Calculations on a Zn atom (neighbours O at 1.98, 1.99, 2.02 and 2.09 Å; H at 1.77 Å; nearest metal In at 2.97 Å; 1.77 Å from the defect) at interstitial H (charge 0; as H on metal; nearest metals Zn at 1.8 Å, Ga at 2.1 Å, Ga at 2.4 Å, Ga at 2.6 Å and Ga at 3.3 Å) in a-InGaZnO<sub>4</sub> (cooling rate 3 K/ps) with LAK on r2SCAN geometries (remark: a learned potential made the glass; the structure isn't a minimum in HSE06; this form is never the stable one in HSE06) yield an integrated s spin density within the atom's PAW sphere of -0.009 electrons, a p component of the local spin magnetization in the PAW sphere of -0.002 electrons and a local d spin magnetization in the PAW sphere of 0.065 electrons.